Simulation summary

DFT-HSE06 gives Rb2O8IBr in I-4m2 (at 10 GPa) a relative volume variation of -22.61 %.

DFT-HSE06 predicts that BeSe in No. 194 (at 4 gigapascals) has a relative volume variation of -3.782 %.

DFT-r2SCAN gives Hf3SrBa2O9 in No. 123 (at 3 gigapascals) a relative volume variation of -1.620 %.

r²SCAN+D3(BJ) predicts that CS14 in No. 166 (at 3 gigapascals) has a relative volume variation of -14.69 %.

DFT-r2SCAN gives Zr4SnC2Sb in P-6m2 (at 9 GPa) a relative volume variation of -5.632 %.

DFT-r2SCAN gives NaF5 in I41/amd (at 10 GPa) a relative volume variation of -16.82 %.

DFT-r2SCAN gives Cr4V3 in No. 148 (at 5 gigapascals) a relative volume variation of -1.931 %.

DFT-PBEsol predicts that Zn3Pb4Se7 in No. 160 (at 4 gigapascals) has a relative volume variation of -5.471 %.

DFT-r2SCAN gives Mo8Ta in No. 139 (at 6 gigapascals) a relative volume variation of -2.143 %.

r²SCAN+rVV10 gives Ge3S2Te4 in No. 156 (at 4 gigapascals) a relative volume variation of -9.559 %.

DFT-HSE06 gives Ni2In-type SrF2 (at 6 gigapascals) a relative volume variation of -7.910 %.

HSE06+D3 gives C4Cl3CoO4Si in No. 146 (at 1.5 gigapascals) a relative volume variation of -11.80 %.

r²SCAN+D3(BJ) gives SnHfTe4 in No. 164 (at 2 gigapascals) a relative volume variation of -6.628 %.

DFT-r2SCAN predicts that Zn6NiMn in No. 139 (at 3 gigapascals) has a relative volume variation of -2.438 %.

DFT-r2SCAN gives InPd6V in No. 123 (at 5 gigapascals) a relative volume variation of -2.676 %.

DFT-r2SCAN predicts that SnPb4S3Se2 in No. 139 (at 2 gigapascals) has a relative volume variation of -3.338 %.

DFT-r2SCAN predicts that Cr4W4Ta in No. 139 (at 6 gigapascals) has a relative volume variation of -2.021 %.

DFT-PBEsol gives Co5Al in P-62m (at 8 GPa) a relative volume variation of -3.369 %.

DFT-r2SCAN predicts that Sn4Rh in No. 152 (at 1 gigapascals) has a relative volume variation of -1.200 %.

DFT-r2SCAN gives Rh6NdGe4 in No. 187 (at 12 gigapascals) a relative volume variation of -5.295 %.

HSE06+D3 predicts that H8TiN2F6 in No. 164 (at 3 gigapascals) has a relative volume variation of -7.206 %.

HSE06+D3 predicts that Hf2SnS2Se4 in P3m1 (at 1 GPa) has a relative volume variation of -4.107 %.

r²SCAN+D3(BJ) gives C15H10O2 in No. 2 (at 2 gigapascals) a relative volume variation of -9.949 %.

HSE06+D3 predicts that CB4Cl6O in No. 160 (at 0.5 gigapascals) has a relative volume variation of -6.531 %.